{"compound": "monoclinic barium bismuthate", "space_group": "C2/m", "method": "r2SCAN", "min. NN distance for Bi [angstrom]": 2.132}